ordered Sn0.25Si0.25Ge0.5 (1 0 0) surface (C2/m, monoclinic), 6.8 Å film, hydrogen-capped by DFT (PBE) → electron affinity 4.24 eV
GeCrTe3 (R-3, rhombohedral), sheet, 1 layer by PBE+rVV10L+U → maximum local spin moment 3.590 μ_B
Ti8C5 (R-3m) by DFT (PBE) → a-axis length 6.133 Å, c-axis lattice parameter 14.88 Å; vs observed: a = 6.115, c = 14.9 Å (trigonal ordered)
ordered In0.75Ga0.25N (P-43m, cubic) by GFN1-xTB (tight binding) → V/N 16.1 Å^3/atom
SrAlGe (P-6m2, hexagonal) by DFT (PBEsol) → V/N 24.7 Å^3/atom
In2NP (11-20) surface (P3m1, trigonal), 7.8 Å film by WC → theoretical direct gap Eg,dir 0.716 eV
Tl6NbAsSe8 (P-43m, cubic) by DFT (PBE) → volumetric mass density 6.539 g/cm3, average distance from each atom to its closest neighbor 2.724 Å, a-axis length 8.013 Å, average distance d_avg from As to the 4 nearest atoms 2.373 Å, average distance d_avg from Nb to the 4 nearest atoms 2.417 Å
zinc-blende GaN (F-43m, cubic), substitutional oxygen impurity at the nitrogen site (ON), 1 in 16 by r2SCAN+D3(BJ) (remark: doubtful: it includes the strain energy of another functional's geometry) → ΔE_sub -0.72 eV
In2Ge2O7 (Fd-3m), Mg substituting for In, 1 in 8 by DFT (PBE) → maximum local spin moment 0.048 μ_B
ordered Al0.25In0.75N (P6_3mc, hexagonal) by DFT (PBEsol) → enthalpy of mixing ΔH_mix from the P63mc end members AlN and InN 22.91 meV atom⁻¹
Sn2SiGeO8 (Immm, orthorhombic) by DFT (PBEsol) → a-axis length 6.010 Å, unit-cell parameter b 6.375 Å, c-axis lattice parameter 6.491 Å
BaPbMoWO8 (I-4, tetragonal) by r2SCAN meta-GGA → hole eff. mass (directional harmonic avg.) 2.891 m_0, enthalpy of mixing ΔH_mix from the I-4 end members Pb2MoWO8 and Ba2MoWO8 6.379 meV atom⁻¹
PbGe (1 1 0) surface (F-43m, cubic), 11.4 Å film by optB88-vdW → workfunction 4.55 eV
ordered In0.5Ga1.5O3 (R3, rhombohedral) by LDA (VWN) → theoretical energy band gap 1.75 eV; vs observed: In0.5Ga1.5O3 (alloy): band gap = 4.55 eV (film)
ordered In0.5Al0.5N (P3m1, trigonal) by r2SCANh → theoretical energy band gap 2.02 eV; vs observed: In0.5Al0.5N (alloy, wurtzite, P63mc): optical gap = 2.56 eV (film, sputtered on sapphire, degenerate n-type 10^20-10^21 cm-3, Burstein-Moss shifted)
cubic BN (1 1 0) surface, 5.1 Å film by DFT (PBE) → average distance from each atom to its closest neighbor 1.487 Å, geometric slab thickness excluding atomic radii 3.823 Å, shortest interatomic distance d_min 1.461 Å